Computed values

Within DFT-r2SCAN, CdLi2SiS4 [Pmn2_1] is found to have a volume of 20.7 Å³ per atom.
CuAuH2S2 [P2/c] was studied in r2SCAN+D4, where its volume equals 15.8 Å³ per atom.
Within vdW-DF-cx, ordered Hg0.5Cd0.5I2 [P-4m2] is found to have a volume of 40.0 Å³ per atom.
AlIr3La2 [R-3m] was studied in DFT-PBE, where its volume equals 19.4 Å³ per atom.
Within r2SCAN+rVV10, AlAu7AgCu2O2 [P3m1] is found to have a volume of 14.6 Å³ per atom.
Within r2SCAN+rVV10, Ba3N2H4 [R-3m] is found to have a volume of 17.9 Å³ per atom.
GaZn2Cu2Sc [Cmmm] was studied in DFT-r2SCAN, where its volume equals 14.8 Å³ per atom.
InBi2LiTe4 [R-3m] was studied in r2SCAN+rVV10, where its volume equals 31.2 Å³ per atom.
RhBa2H4 [I4/mmm] was studied in r2SCAN+rVV10, where its volume equals 16.1 Å³ per atom.
PbSmO4B [Amm2] was studied in DFT-PBEsol, where its volume equals 14.1 Å³ per atom.
MgBi2I2 [R-3m] was studied in r2SCAN+rVV10, where its volume equals 37.0 Å³ per atom.
Within DFT-r2SCAN, TiZnRb2O4 [C222_1] is found to have a volume of 17.6 Å³ per atom.